With r²SCAN, we obtain for a neutral Si vacancy in BeNi2Si in P4/mmm (32-atom cell) an average nearest-neighbor outward relaxation at the defect site of -0.015 Å and a maximum atomic displacement in the host lattice of 0.072 Å.
Calculations on Zn₃SeTe₂ in No. 9 with GAM yield an electron effective mass of 0.10 m0.
With DD-RSH-CAM, we obtain for a neutral K-on-Tl antisite defect (K_Tl) in KTlS in No. 11 (supercell size: 36 atoms) a theoretical largest energy gap near the Fermi level of 2.843 eV and a theoretical highest occupied to lowest unoccupied eigenvalue gap of 2.843 eV.
Calculations on the MnPd₄ (001) surface in No. 87 (film thickness 7.8 Å) with PBEsol (remark: not the ground state) yield an E_surf of 1.88 J m-2.
With PET-OMat-S (machine-learned potential), we obtain for HfNbSn in No. 139 a lowest Γ-point phonon frequency excluding acoustic modes (imaginary reported as negative) of 60.69 1/cm.
With MACE-MPA-0 (machine-learned potential), we obtain for the NbO₂ (010) surface in No. 2 (film thickness 8.6 Å) an E_surf of 0.83 J m-2.
With r²SCAN, we obtain for a Cu dopant on an Ag site (Cu_Ag) in YPtAg₂ in No. 139 (substitution level 1/18) a substitution energy of 0.29 eV.
In the lab, Ag2PbGeS4 (Ama2) shows a band gap of 1.68 eV (orthorhombic). Calculations on Ag₂PbGeS₄ in No. 40 with SCAN yield a theoretical largest energy gap near the Fermi level of 1.640 eV and a theoretical highest occupied to lowest unoccupied eigenvalue gap of 1.640 eV.